DFT results

Within DFT-PBEsol, hexagonal MnCo3 [P63/mmc] is found to have a ΔEf of 0.06 eV atom⁻¹.
rhombohedral Ac2SH4 [R-3m] was studied in DFT-HSE06, where its calculated minimum direct energy gap equals 3.535 eV, its Voigt–Reuss–Hill shear modulus equals 42.34 GPa, its aggregate Young's modulus Y (VRH) equals 105.3 GPa, its elastic constant C11 equals 147.6 GPa, its elastic constant C12 equals 42.08 GPa and its elastic constant C13 equals 30.04 GPa.
Within WC, cubic CaMoF6 [Fm-3m] is found to have a density of states within about 0.2 eV of the Fermi energy of 0.932 states/eV per atom, a spin polarisation near the Fermi level of 100 % and a largest local magnetic moment (spin contribution) of 1.321 μB.
CH3N3O2Se [P-1] (+1.6% biaxial strain in the (010) plane, other dimensions held) was studied in HISS (remark: doubtful), where its hole effective mass (harmonic mean over directions) equals 3.965 m_e.
Within DFT (LDA), trigonal ZrMo2CrN4 [P3m1] is found to have a density of states within about 0.2 eV of the Fermi energy of 0.530 states/eV per atom, a spin polarisation near the Fermi level of 22.46 % and a largest local magnetic moment (spin contribution) of 1.219 μB.
Within DFT-r2SCAN, hexagonal RbSrSb [P63/mmc] (on the lattice of KSrSb) is found to have a K0 of 32 GPa.
Within DFT-PBEsol, PdAuAg2Ga6 [P2] is found to have a ΔEf of -0.14 eV atom⁻¹.
Within DFT (LDA), C4H5BrN2O [P-1] (at 3 GPa) is found to have a calculated minimum direct energy gap of 3.327 eV.
Within DFT-HSE06, orthorhombic Mo4Cu3 [Fmmm] (+3.6% uniaxial strain along [001], other dimensions held) is found to have a density of states within about 0.2 eV of the Fermi energy of 0.581 states/eV per atom.
Within r2SCANh, tetragonal TiVF6 [I4/mmm] (on the lattice of ZrVF6) is found to have a total magnetic moment per atom of 0.00 μB per atom.
orthorhombic SrInCuS2Se [Cmcm] was studied in WC, where its calculated minimum direct energy gap equals 0.291 eV.
Within DFT-r2SCAN, orthorhombic Sn5C [Fmmm] is found to have a density ρ of 5.529 g/cm3, an average distance from each atom to its closest neighbor of 2.499 Å, an a of 4.434 Å, a unit-cell parameter b of 10.73 Å, a lattice parameter c of 30.59 Å and an average distance from the Sn site to its first coordination shell of 2.730 Å.
Within DFT-HSE06, trigonal CaPAsO6 [P312] (on the lattice of CaSbAsO6) is found to have a calculated electronic band gap of 4.00 eV.
Within DFT (LDA), orthorhombic BaMo2O4 [Imma] is found to have a total magnetic moment per atom of 0.00 μB per atom.
trigonal W2SnS6 [P3m1] (-2% biaxial strain in the (0001) plane) was studied in r2SCAN+D3(BJ), where its volume per atom equals 18.8 A^3/atom.
Within DFT-PBEsol, tetragonal silver indium selenide (AgInSe2) [P42/m] (-0.5% uniaxial strain along [100]) is found to have a conduction-band effective mass of 0.40 m_e.